{"compound": "Al₃P₂As", "space_group": "I4̄m2", "method": "PBE", "bulk modulus B0 [GPa]": 77}
{"compound": "Ga2AlP2Sb", "space_group": "P3m1", "method": "MACE-MPA-0 (machine-learned potential)", "bulk modulus B0 [GPa]": 69}
{"compound": "ScGaAl₂N₄", "space_group": "Pm", "method": "PBEsol", "bulk modulus B0 [GPa]": 180}
{"compound": "ordered In₀.₇₅Sc₀.₂₅N", "space_group": "Pm", "method": "PET-OMat-S (machine-learned potential)", "bulk modulus B0 [GPa]": 123}
{"compound": "MnAu", "space_group": "Pm3̄m", "method": "PBEsol", "remark": "not the ground state", "bulk modulus B0 [GPa]": 140}
{"compound": "copper (Cu)", "space_group": "Fm3̄m", "experimental value": "bulk modulus 140 GPa (293 K, soft)", "method": "PBEsol", "remark": "doubtful", "bulk modulus B0 [GPa]": 175}
{"compound": "CTiO4", "space_group": "F-43m", "method": "PBEsol", "bulk modulus B0 [GPa]": 139}
{"compound": "TaNbN2", "space_group": "P-6m2", "method": "PET-OMat-S (machine-learned potential)", "bulk modulus B0 [GPa]": 332}
{"compound": "Ti₄AlCN₄", "space_group": "R3m", "method": "PET-OMat-S (machine-learned potential)", "bulk modulus B0 [GPa]": 256}
{"compound": "SnSi₂", "space_group": "P3̄m1", "method": "PET-MAD-S 1.6 (machine-learned potential)", "bulk modulus B0 [GPa]": 65}
{"compound": "Mg₄Zn₃O₇", "space_group": "Cm", "method": "SevenNet-l3i5 (machine-learned potential)", "bulk modulus B0 [GPa]": 158}
{"compound": "TiBiFe₂O₆", "space_group": "R3", "method": "MACE-MPA-0 (machine-learned potential)", "remark": "not the ground state", "bulk modulus B0 [GPa]": 123}
{"compound": "2H-CuInO2", "space_group": "P63/mmc", "method": "PBEsol", "remark": "doubtful", "bulk modulus B0 [GPa]": 135}
{"compound": "MoCu₅", "space_group": "R3̄c", "method": "MACE-MPA-0 (machine-learned potential)", "bulk modulus B0 [GPa]": 165}
{"compound": "Mg2Si", "space_group": "Fm-3m", "experimental value": "bulk modulus 57 GPa", "method": "LDA", "bulk modulus B0 [GPa]": 59}
{"compound": "Al4P2AsSb", "space_group": "P-42m", "method": "GFN1-xTB (tight binding)", "bulk modulus B0 [GPa]": 61}